Simulation summary

monoclinic Sn2O3 [P2_1/c, #14], same cell size and shape as Pb2O3; HSE06@PBE; calculated E_gap 1.8 eV
trigonal HfTiWN3 [P3m1, #156]; DFT-r2SCAN; D(E) averaged from about 0.2 eV below to about 0.2 eV above EF 0.475 states/eV per atom
monoclinic In2NbSbO8 [Cm, #8]; DFT-r2SCAN; average of the 6 shortest interatomic distances from the In site 2.180 Å
WS2, sheet; DFT (LDA); conduction band minimum below the vacuum level 4.0 eV